Simulation summary

compound, symmetry, case, method, "near-Fermi-level density of states (DOS, window half-width ≈ 0.2 eV) [states/eV per atom]"
PtZrSe3Te, P3m1, -, r²SCAN, 0.136
LaPt3P, P4mm, -, vdW-DF2, 0.764
GaPtCa2O6, R-3, at p = 4 GPa, LDA, 0.498
Nb4ZnGeC2, P-6m2, on the lattice of Nb4AlGeC2, PBEsol, 0.432